hexagonal GaN, Li_Ga-Mn_Ga associate, charge +1, spin 1/2, about Cs symmetry, nucleus: Ga with 4 N at 1.93 to 2.02 Å, 3.2 Å from the atom with the most spin, mean of 2 alike; HSE06 (remark: the ground state is unsure; may not be the lowest state of this charge; may be spin-contaminated; the isotropic part lacks core polarization); ⁶⁹Ga principal hyperfine coupling constant (smallest in magnitude): 48.9 MHz; intermediate-magnitude principal value of the ⁶⁹Ga hyperfine tensor: 49.6 MHz; principal value of A(⁶⁹Ga) with the greatest magnitude: 60.9 MHz